DFT results

formula	symmetry	system	functional	surface energy [J/m2]
CoNiGeSi	Pmm2	(110) facet, 8.9 Å film	r2SCAN	1.09